crystal; method; height of Ge above the clean surface's top atoms [Å]; displacement of Ge from the lattice site [Å]; distance from Ge to the nearest Si [Å]; Bader charge of Ge [e]; largest displacement of a host atom [Å]
Ge in place of one Co atom 3.8 Å below the Co/Si-terminated CoSi2(110) surface; rev-vdW-DF2; -3.65; 0.14; 2.52; -0.66; 0.38